DFT results

1. ErInO3 (R3c): r2SCAN mode-averaged longitudinal polar-optical phonon energy 70 meV, clamped-ion dielectric constant ε∞ for polaron modeling 4.09, static dielectric constant ε0 in the Fröhlich polaron model 13.1
2. monoclinic In1 O4 W1 (C2/m): r2SCAN+U B0 216 GPa
3. orthorhombic Cu1 O4 Pt3 (Pmna): r2SCAN+rVV10 net magnetization 0.0 μB per atom
4. triclinic Ba2 Co1 O6 Sr1 (P1̄): r2SCAN+U E_f -2.2 eV per atom
5. triclinic Bi2 Cu1 I7 (P1): r2SCAN+rVV10 crystal density 5.79 g/cc, decomposition energy ΔEd (compound minus competing phases) 50 meV atom⁻¹, cohesive energy (E_coh) 2.34 eV per atom
6. tetragonal O2 Pb1 (I4/m): r2SCAN crystal density 7.49 g/cc, decomposition energy ΔEd (compound minus competing phases) 76 meV atom⁻¹, cohesive energy (E_coh) 3.72 eV per atom; vs experiment: O2 Pb1 (P42/mnm): density 9.3 g/cm³, cohesive energy 3.354 eV per atom (298 K)
7. trigonal F12 O6 Rh1 Ta3 Y2 (P3̄): r2SCAN+rVV10 net magnetization 0.0 μB per atom
8. chalcopyrite ZnGeAs₂, temperature: 300: Boltzmann equation in r2SCAN κl,avg at room temperature (r²SCAN) 19.6 W/m-K, lattice thermal conductivity along the least conductive direction at room temperature (BTE, r2SCAN) 19.37 W/m-K, max/min LTC anisotropy at room temperature (DFT-r2SCAN + BTE) 1.04, mean fractional phonon linewidth at room temperature from r²SCAN Boltzmann transport calculations 0.69 %, ratio of coherence conductivity κc to total lattice thermal conductivity κL at room temperature (BTE with the r2SCAN functional) 1.20 %; vs experiment: thermal conductivity 0.11 W/(cm K) (300 K)
9. GeSi3 (P-4m2): r2SCAN+rVV10 B0 93 GPa
10. YbGa2N2 (P63/mmc), (10-11) surface: r2SCAN E_vac − EF 3.0 eV
11. tetragonal Co2 Ga3 Mn1 (P4/mmm): r2SCAN B0 129 GPa
12. monoclinic Bi4 Cu2 Te1 (C2/m): r2SCAN+rVV10 mean atomic volume 29 Å^3/atom
13. orthorhombic Te4 Tl2 Zn3 (Ibam), (011) slab: r2SCAN+rVV10 surface energy 0.4 J/m²
14. orthorhombic Pd8 Zn9 (Immm), (110) slab: r2SCAN E_vac − EF 4.7 eV
15. rhombohedral As3 Ga1 Mn2 Sr1 (R3m): r2SCAN shear modulus of elasticity 29 GPa, Young's modulus 75 GPa
16. rhombohedral Pt1 S4 Sn1 (R3̄m), temperature: 300: r2SCAN+rVV10 lattice thermal conductivity along the most conductive direction at room temperature (BTE, r2SCAN) 54.43 W/m-K, κL (avg., isotopically pure, 300 K, r2SCAN-BTE) 37.68 W/m-K, 4-phonon to total scattering rate ratio for heat-carrying modes (phonon BTE, r2SCAN, 300 K) 5.0 %, MFP below which phonons contribute 50% of κ_lat at room temperature (r²SCAN, BTE) 139.3 nm, r2SCAN phonon thermal conductivity in the a direction at room temperature from Boltzmann transport theory 54.43 W/m-K, b-axis κl at room temperature obtained by solving the BTE with the r²SCAN functional 54.43 W/m-K
17. orthorhombic Ca3 Ge4 Th1 (Pmm2): r2SCAN E_f -0.7 eV per atom
18. monoclinic C3 Mg1 N10 Si4 (P2), (001) slab: r2SCAN surface energy 0.9 J/m²
19. LiAl4 (Cmmm): r2SCAN, from the optical spectrum plasma frequency of the Drude term 8.50 eV
20. tetragonal Mn1 P1 Rb1 (P4/nmm), double counting: following, kelvin: 600: PBEsol+DMFT at 600 K DMFT magnetic-ion character of the band-edge states (lesser of the two edge values, 0 if there is no gap or a broad band defines it) 0.00 %
21. NaLi3CuAgSb2 (Pmm2): r2SCAN+rVV10 net magnetization 0.0 μB per atom
22. rhombohedral B2 Ca1 Ge2 O12 Zr2 (R3̄), temperature: 300: HSE06 κph at room temperature along the most thermally conductive direction, from the BTE at the HSE06 level 9.67 W/m-K, directionally averaged lattice thermal conductivity κL of the isotopically pure crystal at room temperature from the HSE06 phonon BTE 7.99 W/m-K, four-phonon scattering rate normalized to the total rate for heat-carrying phonons at room temperature (BTE at the HSE06 level) 3.3 %, HSE06 BTE mean free path Λ50 at 50% thermal conductivity accumulation at room temperature 43.3 nm, a-axis lattice thermal conductivity at room temperature (BTE, HSE06) 9.67 W/m-K, lattice thermal conductivity along the b axis at room temperature from the Boltzmann transport equation with HSE06 9.67 W/m-K
23. orthorhombic Mg1 O4 Si1 V1 (Imma): Boltzmann equation in r2SCAN+U (remark: without scattering by spins) lattice thermal conductivity anisotropy κ_max/κ_min at room temperature (r2SCAN+U, BTE) 1.38, κ_lat along the lowest-conductivity axis (T = 300 K, BTE, r²SCAN+U) 16.53 W/m-K, average lattice thermal conductivity at room temperature (r2SCAN+U) 19.5 W/m-K
24. cubic O4 Ru2 Zn1 (Fd3̄m), double counting: following, bands: r2scan, kelvin: 600: r2SCAN+DMFT at 600 K relative change in resistivity for a tenfold reduction in the assumed scattering rate 29 %, thermoelectric power factor S²σ of the paramagnetic phase at 600 K from DMFT 14.2 μW/(cm K²), electronic thermal conductivity κe in the paramagnetic state at 600 K from DMFT 1.7 W/m-K